Calculated properties

Formula & System & Method & Remark & net Ru GPC at 100 °C [atoms/nm²] & net Ru GPC at 200 °C [atoms/nm²] \\
\hline
thermal ALD of ruthenium on the (10-11) surface of ruthenium by sequential exposure to (η4-buta-1,3-diene)(η6-ethylbenzene)ruthenium(0) and N2H4 & doses: 10 Pa for 2 s then 100 Pa for 10 s, with 5 s purges, PhEt: ethylbenzene & a mean-field microkinetic model on RPBE//rev-vdW-DF2 (worse than guessing on published processes) & this model missed its lab check; the precursor already loosens a ligand as it lands; the model has no sink for the precursor's carbon, so any that stays limits growth; no growth of Ru, with solid C favoured; that may be false, as this functional puts deposition too far uphill & 0.00 & 0.00 \\